Task: estimate the CCSD(T)//PBE0-D3(BJ) result for the gas-phase reaction GaMe2Cl + NH3 → GaMeCl(NH2) + CH4 (remark: not checked against measurements).
Answer: heat of reaction at 298 K (ΔH, negative if exothermic) -54.2 kJ mol⁻¹